DFT results

InGa₂N₃ (P6₃mc), -1.5% biaxial strain parallel to (0001) by DFT (PBE) -> cell length a 3.286 angstrom, c-axis length 16.53 angstrom, calculated density 6.367 g cm⁻³, average nearest-neighbor distance 1.985 angstrom, shortest N–X distance (X in the first shell) 1.939 angstrom, maximum first-shell bond length around nitrogen 2.191 angstrom